DFT results

interface-adjacent O vacancy in the SiO<sub>2</sub>/4H-SiC(11-20) heterostructure, 2-coordinated site (all Si) in amorphous SiO<sub>2</sub>, 4.7 Å away from interface 2 by HSE06 (remark: one site in one model; shallow levels aren't counted) → stable charge with the Fermi level at the VBM of 4H-SiC 2 e, stable charge with the Fermi level at the CBM of 4H-SiC 0.00 e